Simulation summary

Calculations on Pd$_{3}$Pt$_{2}$Au$_{2}$ (No. 2) with r2SCAN meta-GGA yield a partial DOS of Pd 4d states at E$_{F}$ per eV and Pd atom of 1.32, a partial DOS of Pt 5d states at E$_{F}$ per eV and Pt atom of 1.72 and a partial DOS of Au 5d states at E$_{F}$ per eV and Au atom of 0.36. With r2SCAN+U, we obtain for NiTi$_{2}$O$_{2}$(PO$_{4}$)$_{2}$ (No. 14) an elastic stiffness C46 of 3.1 GPa.